{"formula": "monoanion [Ti(C₂H₃O₂)₂(OH)₃]⁻ in water solution", "case": "distorted octahedral, singlet, ligand bound by 3 carboxyl O; ligand, in any protonation state: acetate", "xc": "ωB97M-V/SMD//B3LYP-D4 with no outer waters", "lowest titanium–carboxyl oxygen Wiberg bond order": 0.30, "highest Ti–O(carboxyl) Wiberg bond order": 0.38, "lowest Ti–OH Wiberg bond index": 0.88, "maximum Ti–OH Wiberg bond index": 1.02}